Task: estimate the r2SCAN result for Sr2CuZn7 (P-4m2).
Answer: CIELAB lightness L* 88, a* value 0.00, yellowness (b*) 3 and chroma C* 3

Task: estimate the r2SCAN result for Ca3Pd9B2Bi (P-3m1, no. 164).
Answer: CIELAB lightness L* 79, a* value -2, yellowness (b*) 9 and chroma C* 9

Q: What does r2SCAN give for CsPt2B2 (C2/m)?
A: The CIELAB lightness L* is 52, the a* value is -1, the yellowness (b*) is -8 and the chroma C* is 8.

Q: What does r2SCAN give for NbPd5Al (P4/mmm)?
A: The CIELAB lightness L* is 84, the a* value is -5, the yellowness (b*) is 1 and the chroma C* is 5.

Task: estimate the r2SCAN result for La3Pd4Al7 (C2/m, no. 12).
Answer: CIELAB lightness L* 81, a* value 2, yellowness (b*) 5 and chroma C* 5

Task: estimate the r2SCAN result for SrAg2Zn9 (R-3m).
Answer: CIELAB lightness L* 85, a* value 1, yellowness (b*) -2 and chroma C* 2

Q: What does r2SCAN+rVV10 give for BaNiO3-type BaZrSe3?
A: The CIELAB lightness L* is 63, the a* value is -5, the yellowness (b*) is 2 and the chroma C* is 6.

Q: What does r2SCAN give for La8AgGa2 (C2/m, no. 12)?
A: The CIELAB lightness L* is 84, the a* value is 0.00, the yellowness (b*) is 1 and the chroma C* is 1.

Task: estimate the r2SCAN result for Ba4InNb3O12 (Im-3m).
Answer: CIELAB lightness L* 38, a* value -5, yellowness (b*) -8 and chroma C* 10

Q: What does r2SCAN give for Pt2Ge5 (C2/c, no. 15)?
A: The CIELAB lightness L* is 81, the a* value is 1, the yellowness (b*) is 1 and the chroma C* is 2.

Task: estimate the r2SCAN result for Ca2Rh2Ga3 (C2/m, no. 12).
Answer: CIELAB lightness L* 74, a* value 3, yellowness (b*) 2 and chroma C* 4

Task: estimate the r2SCAN result for NiAu2Sn2 (I41/amd).
Answer: CIELAB lightness L* 84, a* value 1, yellowness (b*) 7 and chroma C* 7

Task: estimate the r2SCAN result for La2PtCuZn4 (Amm2).
Answer: CIELAB lightness L* 81, a* value -2, yellowness (b*) 3 and chroma C* 3

Task: estimate the r2SCAN result for Ti5WC5 (C2/m, no. 12).
Answer: CIELAB lightness L* 74, a* value 5, yellowness (b*) 5 and chroma C* 6

Task: estimate the r2SCAN result for CaLa2Rh (R-3m).
Answer: CIELAB lightness L* 73, a* value 1, yellowness (b*) 3 and chroma C* 3

Q: What does r2SCAN give for MgAg2 (I4/mmm, no. 139)?
A: The CIELAB lightness L* is 96, the a* value is -8, the yellowness (b*) is 22 and the chroma C* is 24.